When the Mössbauer signal from 155Gd nuclei in GdCu2ScO2Se2 in P4mm is calculated with r2SCAN meta-GGA, the isomer shift δ at the Gd site referred to a source embedded in SmPd3 is 0.51 mm/s, the Gd quadrupole coupling constant is 3.45 mm/s, the EFG V_zz (Gd) is 7.84 ×10²¹ V/m² and the (V_xx − V_yy)/V_zz at the Gd site is 0.00. We ran r2SCAN+U shifted to the HSE06 gap on Co7(HPO4)4(PO4)2 in P-1 and found that its long-wavelength index of refraction is 1.71, its electronic contribution to the dielectric constant is 2.92, its index of refraction n for 589 nm light is 1.73, its double refraction at long wavelengths is 0.037, its birefringence Δn at 589 nm is 0.039 and its V_d is 58. When BaTa2O3(PO4)2 in R-3m is calculated with HSE06 hybrid DFT, the calculated VBM–CBM gap is 4.3 eV. We ran r2SCAN meta-GGA on Mg6RhPt5 in Cmmm and found that its NN Mg–Rh separation is 2.69 Å and its NN Mg–Pt separation is 2.70 Å. We ran r2SCAN meta-GGA on Sr2PdIn2Sn4 in I4/mmm and found that its imaginary dielectric function ε_2 (interband only) at 0.5 eV is 98, its imaginary dielectric function ε_2 (interband only) at 0.75 eV is 41, its imaginary dielectric function ε_2 (interband only) at 1 eV is 24, its imaginary dielectric function ε_2 (interband only) at 1.25 eV is 26, its imaginary dielectric function ε_2 (interband only) at 1.5 eV is 28 and its imaginary dielectric function ε_2 (interband only) at 2 eV is 23. We ran r2SCAN meta-GGA on LaCuAuGa2 in Imm2 and found that its N_5d(E_F) of La in states/(eV·La atom) is 1.12, its N_4f(E_F) of La in states/(eV·La atom) is 0.095, its N_3d(E_F) of Cu in states/(eV·Cu atom) is 0.14, its N_5d(E_F) of Au in states/(eV·Au atom) is 0.11, its N_4s(E_F) of Ga in states/(eV·Ga atom) is 0.050 and its N_4p(E_F) of Ga in states/(eV·Ga atom) is 0.44. We ran r2SCAN meta-GGA on ZrTi2Pd8 in C2/m and found that its plasma energy ħω_p is 2.85 eV, its rms Fermi velocity ⟨v_F²⟩^(1/2) is 2.90 ×10⁵ m/s, its electrical resistivity times electron MFP is 19.5 ×10⁻¹⁶ Ω m², its lowest free-carrier plasma energy is 2.62 eV, its max. plasma freq. is 2.98 eV and its figure of merit ρλ along the optimal transport axis is 17.1 ×10⁻¹⁶ Ω m². We ran r2SCAN+rVV10 on Sc5Sb4Te in I4/m and found that its ρλ along the worst axis is 31.6 ×10⁻¹⁶ Ω m². When ordered LiMgRhIn0.5Ga0.5 in P-4m2 is calculated with r2SCAN meta-GGA, the width of the hyperbolic frequency range is 0.00 eV and the mean ε2 over 800–2500 nm (interband only, no Drude term) is 21. We ran r2SCAN + SOC on Na2Y(CO3)F3 in Pbca and found that its valence-band spin splitting is 0.00 meV, its k-linear spin-splitting coefficient of the valence band is 0.00 eV Å, its conduction-band spin splitting is 0.00 meV and its SOC-induced spin-splitting parameter α (conduction band) is 0.00 eV Å. When Ge2Br3F in C2/m is calculated with r2SCAN+rVV10 shifted to the HSE06 gap, the direct absorption edge (α = 1 μm⁻¹) is 3.48 eV, the calculated absorption edge offset above E_g is 0.20 eV, the direct absorption edge (α = 10 μm⁻¹) is 3.93 eV, the coefficient of direct absorption for 589 nm light is 0.00 per μm and the ideal solar cell efficiency for a 0.5 μm thick absorber with direct absorption only is 1.3 %. When SrIrIn in Pnma is calculated with r2SCAN meta-GGA, the unscreened free-electron (Drude) plasma energy is 3.77 eV, the smallest principal value of unscreened ħω_p is 3.33 eV, the first (lowest) plasmon energy is 11.64 eV, the LSPR quality factor −ε′/ε″ (λ = 633 nm) is 0.09, the solar absorptance at zero transmittance is 42 % and the light transmittance τ_v of a 10 nm layer is 22 %. We ran HSE06 hybrid DFT on KLi4AlO4 in P2_1/c and found that its calculated direct band gap is 5.86 eV and its calculated electronic band gap E_g with SOC included is 5.86 eV. We ran r2SCAN meta-GGA on Sr5Cu2N4 in P4/ncc and found that its average Bader volume of Sr is 21.0 Å3, its average Bader volume of Cu is 23.6 Å3 and its average Bader volume of N is 20.0 Å3. When NaSbSeS in R3m is calculated with r2SCAN meta-GGA, the magnitude of the S quadrupole coupling constant is 1.47 MHz and the highest ν_NQR(S) is 0.733 MHz. When Ti6CuBi2 in P-62m is calculated with r2SCAN meta-GGA, the Ti 3d PDOS per atom integrated over occupied states is 3.0, the occupied Ti 3d band centre relative to E_F is -1.37 eV, the Cu 3d PDOS per atom integrated over occupied states is 9.5, the occupied Cu 3d band centre relative to E_F is -3.99 eV, the Bi 6s PDOS per atom integrated over occupied states is 1.6 and the occupied Bi 6s band centre relative to E_F is -11.96 eV. When BaGa2Se2S2 in Cccm is calculated with HSE06 hybrid DFT, the calculated VBM–CBM gap is 3.2 eV. We ran r2SCAN meta-GGA on Zr2In9 in P-3m1 and found that its Zr 4d PDOS per atom integrated over occupied states is 3.3, its occupied Zr 4d band centre relative to E_F is -2.14 eV, its In 5s PDOS per atom integrated over occupied states is 1.1, its occupied In 5s band centre relative to E_F is -5.80 eV, its In 5p PDOS per atom integrated over occupied states is 2.0 and its occupied In 5p band centre relative to E_F is -3.64 eV. When YAg3 in Pmmn is calculated with r2SCAN meta-GGA, the d_NN(Ag–Ag) is 2.89 Å and the NN Y–Ag separation is 3.01 Å. We ran r2SCAN+rVV10 on BiThTe in P4/nmm and found that its Fermi-level density of states is 0.48 per eV per atom. We ran r2SCAN meta-GGA on NaCoTiSe3 in P2_1/m and found that its mean Bader effective charge Q_B of Na is 0.87 e, its mean Bader effective charge Q_B of Co is 0.44 e, its mean Bader effective charge Q_B of Ti is 1.69 e and its mean Bader effective charge Q_B of Se is -1.00 e. When MgGa5O8 in F-43m is calculated with r2SCAN meta-GGA, the Re ε_r at 633 nm wavelength is 0.00 and the absorptive part ε_2 of the complex permittivity for 633 nm light is 1.8. When C20H28N6O6 in P-1 is calculated with r2SCAN+rVV10, the incompressibility is 14 GPa. We ran r2SCAN meta-GGA on Ti5Ir6In in Cmmm and found that its Fermi-level density of states is 0.57 per eV per atom.